DFT results

[HSE06 with spin–orbit coupling] C4H12F2Ga2N2O8P2 (space group #2), hole-type charge carriers (remark: The holes are so heavy that they may hop rather than move in bands, which the calculation assumes): 900 K Seebeck coefficient when doped to 1e+18 carriers per cubic centimeter = 840 μV/K, 900 K Seebeck coefficient when doped to 1e+19 carriers per cubic centimeter = 642 μV/K, 900 K Seebeck coefficient when doped to 1e+20 carriers per cubic centimeter = 443 μV/K, 900 K Seebeck coefficient when doped to 1e+21 carriers per cubic centimeter = 243 μV/K
[r²SCAN with spin–orbit coupling] Ca2 Ga2 Ge1 O7 (space group #4), hole-type charge carriers (remark: The holes are so heavy that they may hop rather than move in bands, which the calculation assumes): 600 K Seebeck coefficient when doped to 1e+18 carriers per cubic centimeter = 789 μV/K, 600 K Seebeck coefficient when doped to 1e+19 carriers per cubic centimeter = 591 μV/K, 600 K Seebeck coefficient when doped to 1e+20 carriers per cubic centimeter = 393 μV/K, 600 K Seebeck coefficient when doped to 1e+21 carriers per cubic centimeter = 202 μV/K